Calculated properties

Task: estimate the collision-limit rate theory on r²SCAN-D4//ωB97X-D3(BJ) result for the gas-phase formation of WH4(O) and HCl from WH3(O)Cl and H2 by protonolysis (remark: the same calculation in ωB97M-V missed its lab check on rates; no saddle was found, and the real rate may be far lower).
Answer: log10 of an upper bound on the rate constant in cm³ molecule⁻¹ s⁻¹ (100 °C, high-pressure limit) -35.1, log10 of an upper bound on the rate constant in cm³ molecule⁻¹ s⁻¹ (200 °C, high-pressure limit) -29.3, log10 of an upper bound on the rate constant in cm³ molecule⁻¹ s⁻¹ (300 °C, high-pressure limit) -25.6 and log10 of an upper bound on the rate constant in cm³ molecule⁻¹ s⁻¹ (400 °C, high-pressure limit) -23.0

Q: What does collision-limit rate theory on ωB97M-V//ωB97X-D3(BJ) give for the gas-phase formation of Ti(NH2)4 and HCl from Ti(NH2)3Cl and NH3 by protonolysis (remark: this method missed its lab check on rates; no saddle was found, and the real rate may be far lower)?
A: The log10 of an upper bound on the rate constant in cm³ molecule⁻¹ s⁻¹ (100 °C, high-pressure limit) is -23.0, the log10 of an upper bound on the rate constant in cm³ molecule⁻¹ s⁻¹ (200 °C, high-pressure limit) is -20.0, the log10 of an upper bound on the rate constant in cm³ molecule⁻¹ s⁻¹ (300 °C, high-pressure limit) is -18.0 and the log10 of an upper bound on the rate constant in cm³ molecule⁻¹ s⁻¹ (400 °C, high-pressure limit) is -16.6.

Q: What does collision-limit rate theory on CCSD(T)//ωB97X-D3(BJ) give for the gas-phase oxidative addition CoCp(CO) + HBr → CoHCpBr(CO) (remark: the same calculation in ωB97M-V missed its lab check on rates; no saddle was found, and the real rate may be far lower; a species has a lower, rearranged form; needs a change of spin, so may be far slower; another path, which needs no crossing of spins, may set the rate; may be far slower at low pressure)?
A: The log10 of an upper bound on the rate constant in cm³ molecule⁻¹ s⁻¹ (100 °C, singlet path, high-pressure limit) is -9.5, the log10 of an upper bound on the rate constant in cm³ molecule⁻¹ s⁻¹ (200 °C, singlet path, high-pressure limit) is -9.5, the log10 of an upper bound on the rate constant in cm³ molecule⁻¹ s⁻¹ (300 °C, singlet path, high-pressure limit) is -9.4 and the log10 of an upper bound on the rate constant in cm³ molecule⁻¹ s⁻¹ (400 °C, singlet path, high-pressure limit) is -9.4.

Q: What does collision-limit rate theory on r²SCAN-D4//ωB97X-D3(BJ) give for the SiH2N(CH3)2 + HBr abstraction channel of the gas-phase Br + SiH3N(CH3)2 reaction (remark: no saddle was found, and the real rate may be far lower)?
A: The log10 of an upper bound on the rate constant in cm³ molecule⁻¹ s⁻¹ (100 °C, high-pressure limit) is -9.5, the log10 of an upper bound on the rate constant in cm³ molecule⁻¹ s⁻¹ (200 °C, high-pressure limit) is -9.4, the log10 of an upper bound on the rate constant in cm³ molecule⁻¹ s⁻¹ (300 °C, high-pressure limit) is -9.4 and the log10 of an upper bound on the rate constant in cm³ molecule⁻¹ s⁻¹ (400 °C, high-pressure limit) is -9.3.

Task: estimate the collision-limit rate theory on PBE0-D3(BJ)//ωB97X-D3(BJ) result for the gas-phase protolysis Co(tmeda)Cl2 + (CH3)3CNH2 → Co((CH3)3CNH)(tmeda)Cl + HCl (tmeda: tetramethylethylenediamine) (remark: the same calculation in ωB97M-V missed its lab check on rates; no saddle was found, and the real rate may be far lower).
Answer: log10 of an upper bound on the rate constant in cm³ molecule⁻¹ s⁻¹ (100 °C, high-pressure limit) -29.4, log10 of an upper bound on the rate constant in cm³ molecule⁻¹ s⁻¹ (200 °C, high-pressure limit) -25.5, log10 of an upper bound on the rate constant in cm³ molecule⁻¹ s⁻¹ (300 °C, high-pressure limit) -23.0 and log10 of an upper bound on the rate constant in cm³ molecule⁻¹ s⁻¹ (400 °C, high-pressure limit) -21.2

Task: estimate the collision-limit rate theory on PBE0-D3(BJ)//ωB97X-D3(BJ) result for the ligand redistribution HfH2Cl2(g) + AlH3(g) → HfH3Cl(g) + AlH2Cl(g) (remark: not checked against measurements; no saddle was found, and the real rate may be far lower; the pair may be trapped as a complex).
Answer: log10 of an upper bound on the rate constant in cm³ molecule⁻¹ s⁻¹ (100 °C, high-pressure limit) -16.9, log10 of an upper bound on the rate constant in cm³ molecule⁻¹ s⁻¹ (200 °C, high-pressure limit) -15.2, log10 of an upper bound on the rate constant in cm³ molecule⁻¹ s⁻¹ (300 °C, high-pressure limit) -14.0 and log10 of an upper bound on the rate constant in cm³ molecule⁻¹ s⁻¹ (400 °C, high-pressure limit) -13.2

Q: What does collision-limit rate theory on PW6B95-D3(BJ)//ωB97X-D3(BJ) give for the reaction SnCl2 + CH3CH(CH3)OH → Sn(CH3CH(CH3)O)Cl + HCl in the gas phase (remark: the same calculation in ωB97M-V missed its lab check on rates; no saddle was found, and the real rate may be far lower)?
A: The log10 of an upper bound on the rate constant in cm³ molecule⁻¹ s⁻¹ (100 °C, high-pressure limit) is -18.0, the log10 of an upper bound on the rate constant in cm³ molecule⁻¹ s⁻¹ (200 °C, high-pressure limit) is -16.5, the log10 of an upper bound on the rate constant in cm³ molecule⁻¹ s⁻¹ (300 °C, high-pressure limit) is -15.5 and the log10 of an upper bound on the rate constant in cm³ molecule⁻¹ s⁻¹ (400 °C, high-pressure limit) is -14.8.

Task: estimate the collision theory for hard spheres 5 Å across result for the oxidative addition reaction Mo(C6H6)(CO)2 + SiH2Cl2 → MoH(SiHCl2)(C6H6)(CO)2 in the gas phase (remark: not checked against measurements; no saddle was found, and the real rate may be far lower; may be far slower at low pressure).
Answer: log10 of an upper bound on the rate constant in cm³ molecule⁻¹ s⁻¹ (100 °C, high-pressure limit) -9.6, log10 of an upper bound on the rate constant in cm³ molecule⁻¹ s⁻¹ (200 °C, high-pressure limit) -9.5, log10 of an upper bound on the rate constant in cm³ molecule⁻¹ s⁻¹ (300 °C, high-pressure limit) -9.5 and log10 of an upper bound on the rate constant in cm³ molecule⁻¹ s⁻¹ (400 °C, high-pressure limit) -9.5

Task: estimate the collision theory for hard spheres 5 Å across result for the formation of WO(SiHCl2)Cl3 from WOCl4 and SiHCl via gas-phase insertion (remark: not checked against measurements; no saddle was found, and the real rate may be far lower; may be far slower at low pressure).
Answer: log10 of an upper bound on the rate constant in cm³ molecule⁻¹ s⁻¹ (100 °C, high-pressure limit) -9.5, log10 of an upper bound on the rate constant in cm³ molecule⁻¹ s⁻¹ (200 °C, high-pressure limit) -9.5, log10 of an upper bound on the rate constant in cm³ molecule⁻¹ s⁻¹ (300 °C, high-pressure limit) -9.4 and log10 of an upper bound on the rate constant in cm³ molecule⁻¹ s⁻¹ (400 °C, high-pressure limit) -9.4